TASK on r2SCAN geometries predicts that InGaZnO4 (space group R3m) doped with 1.4×10²¹ cm⁻³ Ta on 11.1% of the Ga sites (crystal with Ga and Zn in separate layers, periodic array of neutral dopants, at the undoped r2SCAN lattice, site symmetry m, no spin-orbit coupling) (remark: the same calculation in HSE06 missed its lab check; another form is close in energy, and other methods may prefer it) has a theoretical shift in band-gap energy when the undoped host is given as many electrons, balanced by a uniform positive background charge of -0.064 eV, a blue shift of the absorption edge of the undoped host at the same electron concentration in jellium of 1.755 eV, a Drude effective mass of the pure host with as many conduction electrons on a homogeneous positive background of 0.624 m₀ and an unscreened plasma frequency of the undoped host with the same number of electrons in a jellium background of 2.45 eV.
LAK on r2SCAN geometries predicts that InAlP2 (P-4m2) with C on 1.56% of the P sites (3.4×10²⁰ cm⁻³) (ordered alloy, periodic array of neutral dopants, at the undoped r2SCAN lattice, no spin-orbit coupling) (remark: the same calculation in HSE06 missed its lab check) has a theoretical ΔEg (undoped host, same hole density, jellium background) of 0.013 eV, a m*h,opt of the undoped host at matched carrier density with jellium compensation of 0.637 m₀ and a bare plasma energy of the undoped host with the same number of holes in jellium of 0.858 eV.
TASK on r2SCAN geometries gives AlSb (F-43m) with Mg on 6.25% of the Al sites (1.1×10²¹ cm⁻³) (periodic array of neutral dopants, at the undoped r2SCAN+rVV10 lattice, no spin-orbit coupling) (remark: the same calculation in HSE06 missed its lab check) a theoretical ΔEg (undoped host, same hole density, jellium background) of 0.039 eV, a m*h,opt of the undoped host at matched carrier density with jellium compensation of 0.438 m₀ and a bare plasma energy of the undoped host with the same number of holes in jellium of 1.84 eV.
TASK on r2SCAN geometries gives beryllium-doped InSb (F-43m) with a dopant concentration of 9.0×10²⁰ atoms/cm³ (6.25% of the indium replaced) (periodic array of neutral dopants, at the undoped r2SCAN+rVV10 lattice, no spin-orbit coupling) (remark: the same calculation in HSE06 missed its lab check) a theoretical ΔEg (undoped host, same hole density, jellium background) of 0.007 eV, an optical gap widening in a charged cell of the undoped host with as many holes and a uniform negative background of 0.629 eV, a m*h,opt of the undoped host at matched carrier density with jellium compensation of 0.390 m₀ and a bare plasma energy of the undoped host with the same number of holes in jellium of 1.79 eV.
HSE06 on r2SCAN geometries predicts that the F-43m phase of AlP with Cd-for-Al substitution at 6.25% of the Al positions (doping level 1.5×10²¹ cm⁻³) (periodic array of neutral dopants, at the undoped r2SCAN lattice, no spin-orbit coupling) (remark: this method missed its lab check) has a theoretical ΔEg (undoped host, same hole density, jellium background) of 0.023 eV, a m*h,opt of the undoped host at matched carrier density with jellium compensation of 0.637 m₀ and a bare plasma energy of the undoped host with the same number of holes in jellium of 1.81 eV.
HSE06 on r2SCAN geometries predicts that AlP (F-43m) with Se on 6.25% of the P sites (1.5×10²¹ cm⁻³) (periodic array of neutral dopants, at the undoped r2SCAN lattice, no spin-orbit coupling) (remark: this method missed its lab check) has a theoretical shift in band-gap energy when the undoped host is given as many electrons, balanced by a uniform positive background charge of -0.074 eV, a Drude effective mass of the pure host with as many conduction electrons on a homogeneous positive background of 0.433 m₀ and an unscreened plasma frequency of the undoped host with the same number of electrons in a jellium background of 2.20 eV.
TASK on r2SCAN geometries predicts that BP (F-43m) with Si on 3.12% of the B sites (1.3×10²¹ cm⁻³) (periodic array of neutral dopants, at the undoped r2SCAN lattice, no spin-orbit coupling) (remark: the same calculation in HSE06 missed its lab check) has a theoretical shift in band-gap energy when the undoped host is given as many electrons, balanced by a uniform positive background charge of -0.019 eV, a Drude effective mass of the pure host with as many conduction electrons on a homogeneous positive background of 0.386 m₀ and an unscreened plasma frequency of the undoped host with the same number of electrons in a jellium background of 2.19 eV.
HSE06 on r2SCAN geometries predicts that zinc-doped AlAs (F-43m) with a dopant concentration of 6.8×10²⁰ atoms/cm³ (3.12% of the aluminum replaced) (periodic array of neutral dopants, at the undoped r2SCAN lattice, no spin-orbit coupling) (remark: this method missed its lab check) has a theoretical ΔEg (undoped host, same hole density, jellium background) of 0.004 eV, a m*h,opt of the undoped host at matched carrier density with jellium compensation of 0.529 m₀ and a bare plasma energy of the undoped host with the same number of holes in jellium of 1.33 eV.